First-principles data

DFT-r2SCAN run on KNO2(010) surface (space group P21/c), slab thickness = 14.3 Å finished: ionization energy = 5.30 eV
DFT (LDA) run on K2CdO2(010) surface (space group Pbcn), slab thickness = 6.1 Å (remark: doubtful: the cells may differ in a second way, such as a distortion that only some of them made, so their differences needn't come from the stated change) finished: ionization energy = 2.72 eV
DFT-HSE06 run on Rb2O, (10-10) film, about 14 Å thick finished: ionization energy = 1.99 eV
DFT-r2SCAN run on Sr2IrNiO6(100) surface (space group I4/m), slab thickness = 5.5 Å finished: ionization energy = 5.03 eV
DFT-HSE06 run on ordered InP0.5As0.5(100) surface (space group Pca21), slab thickness = 7.3 Å finished: ionization energy = 5.64 eV
r2SCAN+D3(BJ) run on Mo2S2SeTe (space group Cm), atomically thin sheet, layer number N = 1 (remark: doubtful) finished: ionization energy = 5.87 eV
rMS-RPBEl run on Cd2ZnSeTe2(100) surface (space group Cmc21), slab thickness = 6.6 Å finished: ionization energy = 5.49 eV
DFT-PBEsol run on SrO2(100) surface (space group Immm), slab thickness = 10.5 Å finished: ionization energy = 3.20 eV